Task: estimate the optB88-vdW//rev-vdW-DF2 result for the reaction SiH2Cl2* → SiHCl2* + H* on Si-terminated NbSi2(10-12) precovered with 7.8 CH3O per nm² (1.53 nm² cell) (remark: the same calculation in rev-vdW-DF2 missed its lab check on clean surfaces' barriers; the saddle has no imaginary mode on a rigid slab; the surface itself rearranges; the layer rearranges into a higher form than its reference, and a lower one may exist).
Answer: apparent activation barrier, referenced to the gas-phase reactant 1.18 eV

Q: What does r2SCAN give for Al on Ga's site next to B on Ga's site in wurtzite GaN (space group P63mc) (charge +1, Cs symmetry, local vibrational mode: the 3rd highest of 10 found about its light atoms, mostly of atoms other than the defect's B and Al) (remark: further local modes may be missing)?
A: The ω_harm is 803 cm^-1.

Task: estimate the rev-vdW-DF2 result for atomic O adsorbed on Ni-terminated δ-Ni2Si(100) (axes b < a < c) precovered with 5.7 CO per nm² (in-plane cell area 1.05 nm²) (remark: this method missed its lab check on clean surfaces).
Answer: ΔE_form (ref. H2O(g) and H2(g)) -0.21 eV and adsorption energy relative to that on the clean surface (positive = destabilized) 0.06 eV

Q: What does DD-r²SCAN give for a complex of a vanadium dopant on a Si site and a B dopant on a Si site in 4H-SiC (space group P63mc) (ground-state configuration in each charge state) (remark: not checked against measurements)?
A: The P_min (q = 0), lowest principal value of the elastic dipole tensor P_ij (P > 0 for expansion) is -7.9 eV, the intermediate principal elastic dipole component, charge 0 (sign convention: positive = expansive) is -6.5 eV and the largest principal value of the elastic dipole tensor in charge state 0 (positive for lattice expansion) is -5.4 eV.

Q: What does a mean-field microkinetic model on r²SCAN+rVV10//rev-vdW-DF2 (worse than guessing on published processes) give for thermal ALD of Ti5Si3 on Si/Ti-terminated Ti5Si3(0001) from Ti(CH3CH(CH3)O)4, then SiHCl3, then H2 (doses: 10 Pa for 2 s then 100 Pa for 10 s then 100 Pa for 10 s, with 5 s purges) (remark: this model missed its lab check; the model has no sink for the precursor's carbon, so any that stays limits growth; some by-products' volatility is assumed; etching, with solid SiO2 favoured; that may be false, as this functional puts deposition too far uphill; the amount may depend on the film's assumed reach)?
A: The net GPC (Si, 400 °C) is -3.4 atoms/nm² and the net GPC (Ti, 400 °C) is -5.6 atoms/nm².

Task: estimate the r²SCAN on r²SCAN+rVV10 geometries result for an F atom (in C4F5; bonded to C; F-C 1.31 Å; one of 4 alike) of reacted hexafluorobutadiene (split into C4F5 (on Si) and F (on Si)) on (2×1)-reconstructed Si(100) surface with each dimer atom capped by one F (coverage 0.85 × 10¹⁴ cm⁻²) (remark: other products may be lower).
Answer: ground-state q_Bader(F) -0.65 e, q_Bader(F) with the core hole (hole charge included) 0.07 e, extra electrons in the adsorbate's Bader volumes with the core hole relative to the ground state (overestimate of charge transfer) 0.15 and initial-state F 1s CLS range over like atoms (max − min) 0.70 eV

Task: estimate the HSE06 result for a Rh dopant on a Li site in ferroelectric NbLiO3 (space group R3c).
Answer: emission FWHM at 300 K for electron capture in charge state +3 0.63 eV

Task: estimate the r2SCAN result for Cl trapped at a vacancy of B in TaB2 (space group P6/mmm) (Cl next to 1 B) (remark: the real crystal is probably full of vacancies, unlike this ideal one).
Answer: Cl vibrational energy ħω (lowest of three modes, frozen host lattice) 24 meV, intermediate ħω of the three localized Cl modes in a rigid host lattice 26 meV and energy of the highest of the three local vibrational modes of Cl in a frozen host lattice 59 meV

Task: estimate the r2SCAN result for an In atom (bonded to 6 O; 3.55 Å from the defect) at interstitial H (charge -1; as H on metal; nearest metals Ga at 1.6 Å, In at 2.9 Å, In at 3.1 Å, Zn at 3.2 Å and In at 3.3 Å) in amorphous In-Ga-Zn-O (In:Ga:Zn = 10:1:1) (remark: not checked against measurements; a learned potential made the glass; the structure isn't a minimum in HSE06; usually not the lowest form at this charge; without the cell's charged background, about 0.2 eV higher per unit of positive charge; with the core hole its sign may differ).
Answer: initial-state contribution to the In 1s binding energy shift from the average over In atoms in the defect-free film 0.12 eV and initial-state chemical shift of the In 1s XPS binding energy from the same atom's defect-free value -0.07 eV

Q: What does LDA give for perovskite (CaTiO3)_8 containing 1 Ca-site Sr and 1 Ti-site Zr (single-domain crystal at 0 K modeled by one zero-stress SQS, strain held fixed, space group P1, pseudocubic lattice constants a ≤ b ≤ c) (remark: the same calculation in r2SCAN+rVV10 missed its lab check; the perovskite cell's tilts and polarity may come from its cation order; the cell is polar, so this may be a frozen ferroelectric's response; r2SCAN+rVV10 overestimates undoped CaTiO3's permittivity)?
A: The a-axis relative permittivity between −1 and +1 MV/cm is 143, the a-axis polarisation induced by a field of 1 MV/cm in the less polarisable sense is 12.55 μC/cm², the a-axis stored energy density U at 1 MV/cm for the stiffer polarity is 5.25 J/cm³, the field-induced polarization along a at 1 MV/cm (softer sense) is 12.68 μC/cm² and the energy storage density at 1 MV/cm along the a axis, in the softer sense is 4.66 J/cm³.

Task: estimate the HSE06 ΔSCF on r²SCAN geometries result for a Ga atom (with a share of the trapped electrons; neighbours O at 1.84, 1.88 and 1.88 Å; nearest metal In at 2.51 Å; 3.6 Å from the defect) at interstitial H (charge -1; as a hydroxyl; nearest metals Zn at 2.3 Å, Zn at 2.4 Å, In at 2.6 Å, Ga at 2.6 Å and Ga at 2.7 Å) in amorphous In-Ga-Zn oxide (In:Ga:Zn = 2:3:1) (remark: not checked against measurements; a learned potential made the glass; metals trap two of the electrons, and in HSE06 such forms are almost never as stable as charge +1; includes a lasting rearrangement of the glass; without the cell's charged background, about 0.2 eV higher per unit of positive charge).
Answer: Ga 2p core-level shift (CLS) from the mean Ga binding energy in the pristine film -0.75 eV

Task: estimate the r2SCAN result for a regular Si-Si bond with added OH near the interface of Si4O5N2 on Si(001) (depth in Si = 1.0 Å, relative to interface 1) (remark: one site in one model; a lower structure may be missing; not checked against measurements).
Answer: OH dissociation energy to the free OH radical, Fermi level at the valence-band edge of silicon 4.30 eV and E_b (>0 bound, free OH radical reference) at midgap E_F of Si 3.92 eV